Computed values

Formula	Symmetry	Case	Functional	Result
ZrTi7O4 (zirconium titanium oxide)	P3m1	-	SevenNet-l3i5 (machine-learned potential)	v_t (polycrystal) 4.128 km s⁻¹; Debye temperature from elastic wave velocities 587.5 K
intermetallic Sr6PtBi2	P-62m	neutral Sr-on-Bi antisite, 27-atom cell	DFT-r2SCAN	density of electronic states g(E) within roughly 0.4 eV on either side of the Fermi level 0.642 states/eV per atom